According to DFT (r2SCAN), Sr2ZnTaO6 [P21/c] has a density of states at the Fermi energy including spin-orbit interaction of 0.34 per eV per atom.
At the DFT (r2SCAN) level, PdPt<sub>10</sub>In<sub>6</sub> [C2/m, No. 12] shows a density of states at the Fermi energy including spin-orbit interaction of 0.32 per eV per atom.
According to r2SCAN+U, Ca<sub>2</sub>NiPtO<sub>6</sub> [C2/m, No. 12] has a density of states at the Fermi energy including spin-orbit interaction of 0.31 per eV per atom.
At the r2SCAN+rVV10 level, La<sub>2</sub>SnAs [Cmcm, No. 63] shows a density of states at the Fermi energy including spin-orbit interaction of 0.51 per eV per atom.
According to r2SCAN+U, CsFeIrO<sub>6</sub> [P312, No. 149] has a density of states at the Fermi energy including spin-orbit interaction of 0.32 per eV per atom.
At the DFT (r2SCAN) level, Ba2PdTaO6 [Fm-3m] shows a density of states at the Fermi energy including spin-orbit interaction of 0.13 per eV per atom.
According to DFT (r2SCAN), MgRh2Bi [I4/mmm] has a density of states at the Fermi energy including spin-orbit interaction of 0.27 per eV per atom.
At the DFT (r2SCAN) level, La<sub>2</sub>Ir<sub>4</sub>Sn<sub>3</sub>Ge [P-4m2, No. 115] shows a density of states at the Fermi energy including spin-orbit interaction of 0.55 per eV per atom.
According to DFT (r2SCAN), Hf<sub>5</sub>ZrRu<sub>4</sub> [P4/mmm, No. 123] has a density of states at the Fermi energy including spin-orbit interaction of 0.41 per eV per atom and an atomisation energy per atom including spin-orbit effects of 6.69 eV/atom.
At the DFT (r2SCAN) level, La<sub>2</sub>Pt<sub>2</sub>Zn [P4/mbm, No. 127] shows a density of states at the Fermi energy including spin-orbit interaction of 0.66 per eV per atom and an atomisation energy per atom including spin-orbit effects of 4.87 eV/atom.
According to DFT (r2SCAN), Ti5BSb3 [P63/mcm] has a density of states at the Fermi energy including spin-orbit interaction of 0.37 per eV per atom.
According to DFT (r2SCAN), VIr<sub>3</sub> [Pm-3m, No. 221] has a density of states at the Fermi energy including spin-orbit interaction of 0.46 per eV per atom and an atomisation energy per atom including spin-orbit effects of 6.48 eV/atom.
At the DFT (r2SCAN) level, TiTaInC [P-6m2] shows a density of states at the Fermi energy including spin-orbit interaction of 0.36 per eV per atom.
According to DFT (r2SCAN), Ca2IrCu3Ge4 [P-4m2] has a density of states at the Fermi energy including spin-orbit interaction of 0.36 per eV per atom.
At the DFT (r2SCAN) level, Mg<sub>3</sub>Hf<sub>5</sub> [Pmm2, No. 25] shows a density of states at the Fermi energy including spin-orbit interaction of 0.66 per eV per atom and an atomisation energy per atom including spin-orbit effects of 4.34 eV/atom.
According to DFT (r2SCAN), FeB-type YPt has a density of states at the Fermi energy including spin-orbit interaction of 0.59 per eV per atom and an atomisation energy per atom including spin-orbit effects of 5.93 eV/atom.
According to DFT (r2SCAN), MgHf<sub>2</sub>S<sub>4</sub> [C2/m, No. 12] has a density of states at the Fermi energy including spin-orbit interaction of 0.36 per eV per atom and an atomisation energy per atom including spin-orbit effects of 5.31 eV/atom.
According to r2SCAN+rVV10, In<sub>3</sub>SnS<sub>6</sub> [P2<sub>1</sub>/m, No. 11] has a density of states at the Fermi energy including spin-orbit interaction of 0.09 per eV per atom.
According to DFT (r2SCAN), Mg2Pt3Al5 [Cmc21] has a density of states at the Fermi energy including spin-orbit interaction of 0.31 per eV per atom and an atomisation energy per atom including spin-orbit effects of 4.48 eV/atom.
At the DFT (r2SCAN) level, SrPdSn [P-62m] shows a density of states at the Fermi energy including spin-orbit interaction of 0.45 per eV per atom.
According to DFT (r2SCAN), Fe<sub>2</sub>Am<sub>2</sub>O<sub>3</sub>Se<sub>2</sub> [I4/mmm, No. 139] has a density of states at the Fermi energy including spin-orbit interaction of 0.82 per eV per atom.
At the DFT (r2SCAN) level, SrCaAuAl [Amm2, No. 38] shows a density of states at the Fermi energy including spin-orbit interaction of 0.75 per eV per atom.
According to DFT (r2SCAN), Hf6Co2Ir [Immm] has a density of states at the Fermi energy including spin-orbit interaction of 0.75 per eV per atom and an atomisation energy per atom including spin-orbit effects of 6.16 eV/atom.
At the DFT (r2SCAN) level, Pd<sub>4</sub>SnAs [Pnma, No. 62] shows a density of states at the Fermi energy including spin-orbit interaction of 0.28 per eV per atom.